Calculated properties

According to r2SCAN, the 197Au Mössbauer spectrum of YAu4Sn (P6/mmm) has an Au Mössbauer ΔE_Q of 1.90 mm/s, a zz component of the Au electric-field-gradient tensor in its principal axis system of 17.9 ×10²¹ V/m² and an EFG asymmetry parameter η at the Au site of 0.00. According to r2SCAN + SOC, holes in orthorhombic Rh₂Se₃ (Pbcn, orthorhombic) (remark: The undoped crystal's own electrons and holes change the coefficient by 10 μV/K or more up to 10²⁰ per cm³ at 300 K, up to 10²⁰ at 600 K and up to 10²¹ at 900 K, and the second set's often at heavier doping and lower temperature too. Those values, of which some even have their sign reversed, hang on the overlap, and on giving electrons and holes the same relaxation time. r2SCAN can close a real gap) has a thermoelectric power (TEP) at 900 K with doping of 1e+18 per cubic centimetre of -5 μV K⁻¹, a thermoelectric power (TEP) at 900 K with doping of 1e+19 per cubic centimetre of -3 μV K⁻¹ and a thermoelectric power (TEP) at 900 K with doping of 1e+20 per cubic centimetre of 14 μV K⁻¹. At the r2SCAN+rVV10 shifted to the HSE06 gap level, triclinic RbTlCuBr₆ (P1, triclinic) shows an absorption coefficient at 589 nm from direct transitions of 4.0 per μm. According to r2SCAN, NiTa metallic glass (atomic ratio Ni:Ta = 63:37) (remark: a learned potential made the glass; the density missed its lab check) has a mean coordination by solid-angle shells of 12.251 and a mean bond length by solid-angle shells of 2.66 Å. According to r2SCAN, the 197Au Mössbauer spectrum of orthorhombic Fe₆Pd₅Au (Immm, orthorhombic) has an Au Mössbauer ΔE_Q of 0.52 mm/s, a zz component of the Au electric-field-gradient tensor in its principal axis system of 4.91 ×10²¹ V/m² and an EFG asymmetry parameter η at the Au site of 0.16. At the r2SCAN + SOC level, rhombohedral Pd₅Pt₃ (R-3m, rhombohedral) shows a magnetic anisotropy energy density of 2.44 MJ/m³, a MAE of 0.23 meV per magnetic atom and an anisotropy field of 19 T. According to r2SCAN+rVV10, cubic TiW(100) [bcc (100)] grown on monoclinic B₄C(010) (remark: this method failed a lab check: work of separation) has a work of separation of 5.05 J/m2. According to r2SCAN, tetragonal BaMnIrP₂ (I-4m2, tetragonal) has an unsigned quadrupole coupling constant (QCC) of Mn of 13.0 MHz, a max. NQR freq. (Mn) of 3.89 MHz, a zz component of the Ir electric-field-gradient tensor in its principal axis system of 15.7 ×10²¹ V/m², an EFG asymmetry parameter η at the Ir site of 0.01, an unsigned quadrupole coupling constant (QCC) of Ir of 310 MHz and a max. NQR freq. (Ir) of 155 MHz. According to r2SCAN, the 197Au Mössbauer spectrum of orthorhombic AgAuF₄ (Fddd, orthorhombic) has an Au Mössbauer ΔE_Q of -3.02 mm/s, a zz component of the Au electric-field-gradient tensor in its principal axis system of -28.1 ×10²¹ V/m² and an EFG asymmetry parameter η at the Au site of 0.27. At the r2SCAN+rVV10 with HSE06 band edges level, cubic CsPbCl₃(100) on top of orthorhombic AgCuS(010) (remark: this method missed its lab check) shows a conduction-band edge of CsPbCl₃ above that of AgCuS of -0.39 eV. According to r2SCAN + SOC, Fe3GaGe2 (P6/mmm) has a magnetic anisotropy energy density of -0.034 MJ/m³ and a MAE of -0.0062 meV per magnetic atom. At the r2SCAN+rVV10 level, a CdI₂/PbI₂ heterobilayer shows an interface dipole potential step of -0.006 eV. According to r2SCAN + SOC, n-type conduction in tetragonal Ba₈Bi₄H₂O (I4/mmm, tetragonal) (remark: The undoped crystal's own electrons and holes change the coefficient by 10 μV/K or more up to 10¹⁸ per cm³ at 600 K and up to 10¹⁹ at 900 K, and the second set's often at heavier doping and lower temperature too. Those values, of which some even have their sign reversed, hang on the gap, and on giving electrons and holes the same relaxation time. r2SCAN usually makes a gap too narrow) has a highest power factor normalised by the relaxation time at 300 K with a Seebeck coefficient of magnitude no less than 100 microvolts per K of 3.4 ×10¹⁰ W/(m K² s) and a highest power factor normalised by the relaxation time at 600 K with a Seebeck coefficient of magnitude no less than 100 microvolts per K of 14 ×10¹⁰ W/(m K² s). At the r2SCAN shifted to the HSE06 gap level, triclinic CsPd(SO₄)₂ (P-1, triclinic) shows an absorption coefficient at 589 nm from direct transitions of 21 per μm and a η_max of an ideal 0.5 μm thick solar cell (direct transitions only) of 30.2 %. At the r2SCAN + SOC level, orthorhombic Zr₆O₁₁ (Pmm2, orthorhombic) (remark: The undoped crystal's own electrons and holes change the coefficient by 10 μV/K or more up to 10¹⁸ per cm³ at 600 K and up to 10¹⁹ at 900 K, and the second set's often at heavier doping and lower temperature too. Those values hang on the gap, and on giving electrons and holes the same relaxation time. r2SCAN usually makes a gap too narrow. HSE06 gives these bands a gap of 1.15 eV) shows a 300 K intrinsic carrier concentration of 2.3e+14 cm⁻³. According to r2SCAN, SrIrGa2 (Cmcm) has an unsigned quadrupole coupling constant (QCC) of Ir of 336 MHz and a max. NQR freq. (Ir) of 168 MHz. According to r2SCAN, a neutral aluminum monovacancy in tetragonal ordered Ti₂Ga₂.₅Al₀.₅ (P4/m, tetragonal) (Al-rich regime) (remark: ends as Ga on Al's site, 4.8 Å from a vacancy of Ga) has an E_f of 1.27 eV. According to r2SCAN, monoclinic AgScP₂O₇ (P2₁/c, monoclinic) (for T = 300 K) has a % of heat-carrying phonon scattering from 4ph processes of 18. According to HSE06, Zn vacancy in ZnIn2SnP4 (I-42m) (remark: further charges may be stable) has an E(+2/−2) - E_VBM of 0.54 eV and an E_CBM - E(+2/−2) of 0.92 eV. At the r2SCAN level, triclinic CrAs₂F (P-1, triclinic) shows a worst-axis ρ_0λ of 77.4 ×10⁻¹⁶ Ω m². At the r2SCAN level, hexagonal Mg₆AuBi₂ (P-62m, hexagonal) shows an unsigned quadrupole coupling constant (QCC) of Bi of 32.5 MHz and a max. NQR freq. (Bi) of 5.42 MHz. At the r2SCAN + SOC level, tetragonal Y₂CoCu₃Ga₄ (P-4m2, tetragonal) shows a magnetic anisotropy energy density of -0.040 MJ/m³ and a MAE of -0.042 meV per magnetic atom. At the HSE06 + SOC level, tetragonal PdO (P4₂/mmc, tetragonal) shows a 600 K intrinsic carrier concentration of 2.9e+16 cm⁻³ and a 900 K intrinsic carrier concentration of 9e+17 cm⁻³. According to r2SCAN+rVV10, the CuAu(101)–Co2Si-type Ni₂Si(210) interface has an equilibrium wetting angle θ_eq of 27 degrees. At the r2SCAN level, the 193Ir Mössbauer spectrum of orthorhombic Ca₂IrGe₃ (Fmmm, orthorhombic) shows an Ir Mössbauer ΔE_Q of 4.09 mm/s, a zz component of the Ir electric-field-gradient tensor in its principal axis system of 26.5 ×10²¹ V/m² and an EFG asymmetry parameter η at the Ir site of 0.00. According to r2SCAN, monoclinic NbPd₂Au₂ (C2/m, monoclinic) has a zz component of the Au electric-field-gradient tensor in its principal axis system of -6.02 ×10²¹ V/m², an EFG asymmetry parameter η at the Au site of 0.80, an unsigned quadrupole coupling constant (QCC) of Au of 79.6 MHz and a max. NQR freq. (Au) of 43.8 MHz. According to G0W0@HSE06, tetragonal BaCuTeF (P4/nmm, tetragonal) (r2SCAN-optimized structure) has a theoretical E_g^dir of 2.54 eV. Experimentally, BaCuTeF (P4/nmm) has a band gap of 2.3 eV (298 K, bulk sample). According to r2SCAN + SOC, beta-CaGe₂ (remark: The undoped crystal's own electrons and holes change the coefficient by 10 μV/K or more up to 10²⁰ per cm³ at 300 K, up to 10²⁰ at 600 K and up to 10²⁰ at 900 K, and the second set's often at heavier doping and lower temperature too. Those values, of which some even have their sign reversed, hang on the overlap, and on giving electrons and holes the same relaxation time. r2SCAN can close a real gap. HSE06 gives these bands no gap) has a Seebeck coefficient along c at zero doping and T = 600 K of -1 μV K⁻¹ and a Seebeck coefficient along c at zero doping and T = 900 K of 5 μV K⁻¹. According to r2SCAN, Os₃Ta in contact with amorphous SiO₂ (remark: a learned potential made the glass) has a work per unit area to separate the interface without relaxation of 1.422 J/m2. According to r2SCAN, tetragonal Mg₃CoPd₁₂ (P4/mmm, tetragonal) has a mean Bader charge on magnesium atoms of 1.62 e, a mean Bader charge on cobalt atoms of 0.62 e and a mean Bader charge on palladium atoms of -0.46 e. At the r2SCAN+rVV10 level, orthorhombic Ba₅Sb₂P (Pnma, orthorhombic) shows a formation energy from the elements of -1.26 eV atom⁻¹. At the r2SCAN + SOC level, cubic ordered Hf₀.₅Zr₀.₅Fe (Fm-3m, cubic) shows a local orbital moment on Fe for spin quantisation along the c axis of 0.019 μ_B and an orbital moment per Fe atom (M ∥ a) of 0.016 μ_B.